compound, symmetry, method, εs, experimental value
rock-salt CaSe, Fm-3m, PBEsol, 12, static permittivity = 7.8
ordered Sn₀.₅Si₀.₅O₂, "I4₁md, tetragonal", PBEsol, 47, -